perovskite-type SrTiO3 in which hafnium replaces 1 of the titanium atoms in 4 formula units ((110) film, 0% epitaxial strain, P1 structure, pseudocubic cell with a ≤ b) was studied in PBEsol on r2SCAN+rVV10 geometries (remark: not checked against measurements; for one orientation of the dopants), where its mean Z*aa(Ti) equals 6.58 e, its mean Born charge of titanium in the b direction equals 6.58 e, its Born effective charge along c averaged over all Ti ions equals 6.48 e, its mean Z*aa(O) equals -3.02 e, its mean Born charge of oxygen in the b direction equals -3.02 e and its Born effective charge along c averaged over all O ions equals -3.02 e. rutile TiO2 ((110) film at -0.5% biaxial strain, space group Imma, the ideal rutile cell's axes a ≤ b) was studied in PBEsol on r2SCAN+rVV10 geometries (remark: not checked against measurements; its symmetry isn't settled), where its mean Z*aa(Ti) equals 6.28 e, its mean Born charge of titanium in the b direction equals 6.28 e, its Born effective charge along c averaged over all Ti ions equals 7.63 e, its mean Z*aa(O) equals -3.14 e, its mean Born charge of oxygen in the b direction equals -3.14 e and its Born effective charge along c averaged over all O ions equals -3.81 e. Within PBEsol on r2SCAN+rVV10 geometries, rutile TiO2 ((111) film clamped to the lattice of WO2, space group C2/c, the ideal rutile cell's axes a ≤ b) (remark: not checked against measurements) is found to have a mean Z*aa(Ti) of 5.37 e, a mean Born charge of titanium in the b direction of 5.37 e, a Born effective charge along c averaged over all Ti ions of 7.29 e, a mean Z*aa(O) of -2.69 e, a mean Born charge of oxygen in the b direction of -2.69 e and a Born effective charge along c averaged over all O ions of -3.65 e.